According to PBEsol, AlAsO4 (Cmcm) has an elastic-constant Debye temperature T_D of 611.5 K. At the PET-MAD-S 1.6 (machine-learned potential) level, Cs4SnPb3Sb4 (P3m1) shows an elastic-constant Debye temperature T_D of 132.0 K. At the PBEsol level, La4PAsBiSb (P2/m) shows an elastic-constant Debye temperature T_D of 240.8 K. At the LDA level, PbGe5 (Imm2) shows an elastic-constant Debye temperature T_D of 290.2 K. At the PBEsol level, BaPtInSn2 (Imm2) shows an elastic-constant Debye temperature T_D of 199.1 K. At the r2SCAN level, AlSiCN (P3m1) shows an elastic-constant Debye temperature T_D of 1054 K. According to LDA, Ge3Si2C (I-4m2) has an elastic-constant Debye temperature T_D of 482.9 K. According to HISS, Pt2CuZn (P4/mmm) has an elastic-constant Debye temperature T_D of 293.7 K. According to MACE-MPA-0 (machine-learned potential), In3Ga2P2Sb3 (C2) has an elastic-constant Debye temperature T_D of 231.5 K. According to PET-OMAD-S (machine-learned potential), In2Sc3P3N2 (C2/m) has an elastic-constant Debye temperature T_D of 408.6 K. According to PBEsol, RbCu3O2 (P-3m1) has an elastic-constant Debye temperature T_D of 171.6 K. At the PBEsol level, RuRhGa2 (P4/mmm) shows an elastic-constant Debye temperature T_D of 430.6 K. According to PBEsol, BaZrN2 (I-42d) has an elastic-constant Debye temperature T_D of 279.6 K. According to HSE06, MoGeSi (I4mm) has an elastic-constant Debye temperature T_D of 655.7 K. At the MACE-MPA-0 (machine-learned potential) level, MgCuInS3 (Cm) shows an elastic-constant Debye temperature T_D of 286.7 K. At the PBEsol level, Hf5Mo (Cmmm) shows an elastic-constant Debye temperature T_D of 245.5 K.